an isolated pair of neutral Kr and Nb atoms, lowest electronic state found, spin-unrestricted | scalar-relativistic r2SCAN | ⟨S²⟩ at 0.3 Å 3.77 | ⟨S²⟩ at 0.35 Å 0.76 | ⟨S²⟩ at 0.4 Å 0.76 | ⟨S²⟩ at 0.45 Å 0.75 | ⟨S²⟩ at 0.5 Å 3.75 | ⟨S²⟩ at 0.6 Å 3.75
SiI* + H* → HI* + Si* on an Ni/Si-terminated NiSi(111) slab | r2SCAN+rVV10//rev-vdW-DF2 (remark: the same calculation in rev-vdW-DF2 missed its lab check) | ΔE‡ from the separately adsorbed reactants 1.87 eV
a Si vacancy near the interface of Si3N4 on Si(001), 3.8 Å into the Si from interface 2, at a site bonded to 4 Si | TASK (remark: one site in one model; a nearby site is lower; a lower state of another sort isn't counted; includes a wider rearrangement of the stack; not converged with the cell's size; the same calculation in HSE06 missed its lab check) | effective electron correlation energy, U_eff, of the defect in charge state +1 0.16 eV
hafnon (hafnium orthosilicate), substitutional As on the Si site | r2SCAN with HSE06 band edges (remark: the host's gap may be too narrow; this method missed its lab check) | E(+1/-1) - E_VBM 4.31 eV | E_CBM - E(+1/-1) 2.93 eV
bare Ru(0001), RuO4 adsorbed on a full inhibitor layer of pivalic acid (bound by tBuCOOH → C5H9O2* + ½ H2; 3.8 per nm²), less one molecule per cell,, 1.57 nm² cell | optB88-vdW//r2SCAN+rVV10 (remark: not checked against measurements; the inhibitors move aside, over an unknown barrier) | molecular adsorption energy (negative if bound) -4.13 eV
HfO2-on-SiO2 dielectric stack on the (110) surface of silicon, O vacancy (charge 0; 2.5 Å into the amorphous SiO2 from the Si/SiO2 interface at the channel's upper face; nearest its centre are Si at 1.3 Å, Si at 1.3 Å and O at 2.0 Å) in a stack | PBEsol on HSE06 geometries (remark: atoms' shifts narrowly missed their lab check; one small model of the interface) | average initial-state Si 2p BE shift due to the defect for 2 atoms 1.3 Å from its center -0.21 eV | initial-state O 1s XPS shift produced by the defect at a single atomic site 2.0 Å from its center 0.17 eV | initial-state O 1s XPS shift produced by the defect at a single atomic site 2.1 Å from its center 0.04 eV | defect-induced initial-state O 1s binding-energy shift for one atom 2.5 Å from the defect center (lower-valued of 2 site types at that distance) -0.14 eV | defect-induced initial-state O 1s binding-energy shift for one atom 2.5 Å from the defect center (higher-valued of 2 site types at that distance) 0.02 eV | initial-state O 1s XPS shift produced by the defect at a single atomic site 2.6 Å from its center -0.08 eV
the gas-phase dissociation WOCl4(AsH3)⁺ (in loosely held pieces) → WCl4(AsH3) + O⁺ | ωB97M-V//ωB97X-D3(BJ) (remark: not checked against measurements; DFT may falsely share the charge between the ion's pieces) | fragmentation energy at 0 K 10.08 eV
a-TiO2 (4.1 OH/nm²), reaction O-H* + Ru(tmm)(CO)3 → O-Ru(CO)3(tmm·H)* (Ru(tmm)(CO)3 = tricarbonyl(trimethylenemethane)ruthenium) at a full inhibitor layer of butanethiol (bound by BuSH + OH* → C4H9S* + H2O; 2.7 per nm²), less one molecule per cell,, in-plane cell area 1.46 nm² | HSE06-D3(BJ)//r2SCAN+rVV10 (remark: not checked against measurements; one patch of a glass that a learned potential made) | apparent barrier (transition state vs. separated reactants) 0.44 eV | E_a from the adsorbed state 1.13 eV | shift of the transition-state energy by the inhibitor, inhibited less uninhibited surface, each at its best site 0.22 eV | reaction energy with the products still adsorbed, referenced to the separated reactants -0.91 eV
H-covered Si(001)-2×1, with one C atom just under the site, reaction SiH4(g) + H* → SiH3* + H2(g) (exchange with a surface group; the molecule's Si atom gives one of its own H atoms to the leaving group, and takes the surface's) at a surface Si atom, 2.36 nm² cell | transition-state theory on ωB97M-V//r2SCAN+rVV10 with a CCSD(T) cluster correction (remark: not checked against measurements) | log10 of the reaction rate per free site in s⁻¹ from the gas at 1 Torr and 400 °C -12.4 | log10 of the reaction rate per free site in s⁻¹ from the gas at 1 Torr and 600 °C -8.3 | log10 of the reaction rate per free site in s⁻¹ from the gas at 1 Torr and 800 °C -5.7 | log10 of the reaction rate per free site in s⁻¹ from the gas at 1 Torr and 1000 °C -3.9 | common logarithm of the rate constant in s⁻¹ for the adsorbed reactant to cross the barrier at 400 °C -5.3 | common logarithm of the rate constant in s⁻¹ for the adsorbed reactant to cross the barrier at 600 °C -1.0
hydroxylated α-Al2O3(0001), with 15.3 bridging OH per nm², band of the O-H stretch of hydrogen-bonded OH bonded to two Al (one mode per cell) at the reacting site after the step O-HfCl3* + H2O → O-HfCl2(OH)* + HCl (earlier: HfCl4 binds at O-H and loses Cl as HCl), 1.4 nm² cell | rev-vdW-DF2 (remark: not checked against measurements; the product may have lower forms) | out-of-plane IR intensity per cell 83 km/mol
CH3C(C)CH* → CH2C(C)CH* + H* on the N-terminated ε-TaN(10-11) surface | optB88-vdW//rev-vdW-DF2 (remark: not checked against measurements) | Δ_rE for separately adsorbed species -0.07 eV
B1 MgO with 1 substitutional Be on the Mg sublattice per 16-formula-unit supercell, (001) film at +1% biaxial strain, space group Cm, pseudocubic axes a ≤ b, single domain at 0 K and fixed strain | DFT (PBEsol) (remark: not checked against measurements; r2SCAN+rVV10 misses the rise in permittivity seen in real (Be,Mg)O films) | out-of-plane differential permittivity averaged over fields from −1 to +1 MV/cm 9.71 | out-of-plane induced polarization at 1 MV/cm (stiffer sense) 0.77 μC/cm2 | out-of-plane energy storage density at 1 MV/cm (stiffer polarity) 0.38 J/cm³
dissociation of adsorbed SiH2N(CH3)2 into adsorbed N(CH3)2 and SiH2 on the Si-terminated (112) surface of tetragonal WSi2 | optB88-vdW//rev-vdW-DF2 (remark: not checked against measurements) | Δ_rE for separately adsorbed species 0.06 eV
a free-standing (110) film of 10 cation layers cut from polar orthorhombic (Pca21) ZrO2, polar axis c, bare | one-shot HSE06 on r2SCAN+rVV10 orbitals and geometries (remark: not checked against measurements; the k-mesh can miss a band edge) | average ionization potential of the two surfaces 6.56 eV | electron affinity χ (two-surface average) 1.40 eV | calculated electronic band gap (counting any surface states) 5.17 eV
gaseous TiClI, name: chloroiodotitanium | binary-encounter-Bethe (BEB) theory on Hartree-Fock orbitals with an ωB97M-V threshold (remark: not checked against measurements; Hartree-Fock's electronic state may differ from DFT's; may be too high, from the shift of the highest orbital) | total electron-impact ionization cross section at 70 eV 13.5 Å² | total electron-impact ionization cross section at 100 eV 12.4 Å² | total electron-impact ionization cross section at 200 eV 9.26 Å² | total electron-impact ionization cross section at 500 eV 5.22 Å² | total electron-impact ionization cross section at 1000 eV 3.11 Å²
Cu2 Sc1 (#139), Fuchs–Sondheimer p = 0, no grain-boundary scattering, averaged over orientations | RPBE + a Boltzmann size-effect model (remark: not checked against measurements; its bulk resistivity comes from a calculation that missed its lab check) | electrical resistivity as a 5 nm thin film at 295 K 26.2 micro-ohm cm | electrical resistivity as a 10 nm thin film at 295 K 19.4 micro-ohm cm | electrical resistivity as a 20 nm thin film at 295 K 15.7 micro-ohm cm | electrical resistivity as a 50 nm thin film at 295 K 13.5 micro-ohm cm